Calculations on the gas-phase dissociation ZnEtF → ZnF + C2H5 with ωB97M-V//ωB97X-D3(BJ) (remark: not checked against measurements) yield a bond dissociation energy at 0 K of 3.01 eV.

With r²SCAN, we obtain for Cu on Ta's site in Ta4N3 (I4/mmm) (an ordered alloy, the lowest of the inequivalent sites) (remark: not checked against measurements) a solution energy (against bulk Cu and bulk Ta) of 1.61 eV.

Calculations on scission of surface-bound NH2NH into surface-bound NH2 and NH on Cu(111) with harmonic transition-state theory on rev-vdW-DF2 (remark: this method missed its lab check on barriers) yield a log10 of the forward rate constant in s⁻¹ (200 °C) of 4.2, a log10 of the forward rate constant in s⁻¹ (300 °C) of 5.9, a log10 of the forward rate constant in s⁻¹ (400 °C) of 7.1 and a log10 of the backward rate constant in s⁻¹ (300 °C, per site at unit coverages) of -0.5.

With r2SCAN+rVV10//rev-vdW-DF2, we obtain for CN adlayer on Si-terminated NiSi2(111) (simulation cell of 1.15 nm² in the surface plane) (remark: not checked against measurements; the surface itself rearranges; may be far too high, as forms that rebuild the surface were set aside) a mean formation energy per adsorbate (15.6 per nm², against CH4(g), NH3(g) and H2(g)) of 3.32 eV.

Calculations on N in place of one Ti atom 1.3 Å below the Al-terminated γ-TiAl(110) surface (indices of the four-atom cell, N relaxes off the site) with r2SCAN+rVV10 on rescaled rev-vdW-DF2 geometries (remark: the same calculation in rev-vdW-DF2 missed its lab check on pure metals; the slab may have a lower magnetic state) yield a substitution energy (N taken from gaseous NH3 minus 3/2 H2, Ti returned to solid Ti) of 0.87 eV and a segregation energy (from the like site 4.2 Å deep, negative if this site is favored) of 0.28 eV.

Calculations on the point defect V_Al in Al2Ti (Cmmm) (site of multiplicity 4 and symmetry m2m, with the a axis shorter than b) with RPBE + dilute-defect thermodynamics (remark: the same calculation in r2SCAN missed its lab check on diffusion in compounds) yield an effective (Arrhenius) formation energy at 300 °C (stoichiometric crystal) of 2.11 eV, an effective (Arrhenius) formation energy at 300 °C (0.2 at.% excess Al) of 2.47 eV and an effective (Arrhenius) formation energy at 300 °C (0.2 at.% excess Ti) of 1.75 eV.

With LC-ωPBE-D3(BJ)/SMD//B3LYP-D4 with no outer waters and a literature proton hydration energy, we obtain for the aqueous half-reaction [SnF4(H2O)2] + 2 e⁻ ⇌ [SnF4]²⁻ + 2 H2O (remark: the same calculation in ωB97M-V/SMD missed its lab check; the method's mean absolute error on like measurements is 0.44 V) a standard reduction potential vs SHE of -0.32 V.

With r2SCAN with HSE06 band edges, we obtain for the point defect Mo_Pb in ordered PbZr0.5Ti0.5O3 (R3m) (site 3a, first coordination shell 9 × O, average site–O distance 2.77 Å) (remark: a lower state may be missing; less sure for a partly filled d or f shell; the carriers may be the host's own; a charge may not be stable; the host's gap is unsure) a transition level above valence band (-2/-3) of 3.46 eV, a transition level below conduction band (-2/-3) of 0.42 eV, a transition level above valence band (-3/-4) of 3.47 eV and a transition level below conduction band (-3/-4) of 0.41 eV.